Simulation summary

Compound	System	Theory	Remark	Result
α-Ge	Ni at an interstitial site, at the experimental lattice parameters, charge state 0	r2SCAN meta-GGA	-	mean Bader charge per atom for 6 Ge atoms lying 2.4 Å from the defect center -0.03 e; Bader charge of one Ge atom 3.6 Å from the defect center 0.01 e; mean Bader charge per atom for 7 Ge atoms lying 3.7 Å from the defect center 0.01 e; mean Bader charge per atom for 3 Ge atoms lying 4.7 Å from the defect center 0.03 e
Mn solute at the fcc Ir Σ5 (001) twist boundary	replacing Ir, 2.71 solute atoms per nm²	PBEsol + Landauer transport	the same calculation in r2SCAN missed its lab check on pure metals' clean boundaries; what a magnetic solute adds depends strongly on the functional; may not be converged	AR_↑ 1.37 fΩ m²; RA_↓ 1.56 fΩ m²